Within DFT (r2SCAN), the (010) surface of La4N2Se2S (space group C2/m) (ending in La4N2Se2S over La4N2Se2S) is found to have an energy of the lowest unoccupied surface state below the CBM of 0.11 eV and a scalar surface stress ½ Tr f (positive if tensile) of -0.2 N/m.
Within hybrid DFT (HSE06), Ti on Al's site in YAG (Y3Al5O12) (space group Ia-3d) (site 16a at 0 0 0) is found to have a zero-phonon transition energy for hole capture by the q = 0 defect of 4.10 eV, a Franck–Condon shift for hole capture at charge 0 of 1.17 eV, a ⟨ħω⟩ (h⁺ capture, initial q = 0) of 80 meV, a S (Huang–Rhys, lower bound) for h⁺ capture at q = 0 of 14.6, a classical barrier for nonradiative hole capture in charge state 0 of 1.84 eV and a PL peak position for radiative hole capture by the 0 charge state of 2.93 eV.
A substitutionally disordered alloy of GaSe₀.₁₀₄S₀.₈₉₆ (space group P6₃/mmc) was studied in r²SCAN+rVV10, where its E_mix equals 1.9 meV per atom, its regular-solution interaction parameter equals 0.042 eV per shared site, its theoretical density equals 4.04 g cm⁻³ and its deviation from Vegard's law, (V − V_Vegard)/V_Vegard equals 0.2 %.
Within r²SCAN with HSE06 band edges, V on Sc's site in ScGa7N8 (space group Cm) (remark: further charges may be stable) is found to have a zero-phonon transition energy for hole capture by the q = +1 defect of 1.70 eV, a Franck–Condon shift for hole capture at charge +1 of 0.55 eV, a ⟨ħω⟩ (h⁺ capture, initial q = +1) of 81 meV, a S (Huang–Rhys, lower bound) for h⁺ capture at q = +1 of 6.8, a classical barrier for nonradiative hole capture in charge state +1 of 0.60 eV and a PL peak position for radiative hole capture by the +1 charge state of 1.15 eV.
Within r²SCAN+rVV10, the (0 0 1) InTeSe₃ surface (space group P2₁/m) (Se-terminated, with Te beneath) is found to have an out-of-plane displacement of outer selenium atoms (positive away from the slab centre) of -0.04 Å.
the (0 1 0) LiB₆C surface (space group Amm2) (Li-terminated, with 2 B beneath, from the bulk band edges) was studied in hybrid DFT (HSE06), where its E_vac − E_CBM equals 3.29 eV.
An aluminum-on-silicon substitution in gamma-dicalcium silicate was studied in r²SCAN with HSE06 band edges (remark: further charges may be stable), where its E_ZPL (electron capture, initial charge 0) equals 4.06 eV, its reorganization energy for electron capture by the q = 0 defect equals 1.30 eV, its ⟨ħω⟩ (e⁻ capture, initial q = 0) equals 60 meV, its lower bound on the electron–phonon coupling strength (Huang–Rhys S) for electron capture at defect charge 0 equals 21.5, its classical CC-diagram barrier to nonradiative electron trapping by a defect of charge 0 equals 1.46 eV and its peak photon energy emitted if electron capture by the 0 charge state is radiative equals 2.76 eV.
A nitrogen-on-oxygen substitution in Bi₃(TeO₆)(BO₃) (space group P6₃) (crystallographic site 6c, frac. coords. [0.12, 0.58, 0.72]) was studied in DD-RSH-CAM (remark: further charges may be stable), where its E(3+/2+) - E_VBM equals 1.09 eV, its E_CBM - E(3+/2+) equals 3.75 eV, its E(2+/0) - E_VBM equals 1.60 eV, its E_CBM - E(2+/0) equals 3.24 eV, its E(0/−) - E_VBM equals 1.95 eV and its E_CBM - E(0/−) equals 2.89 eV.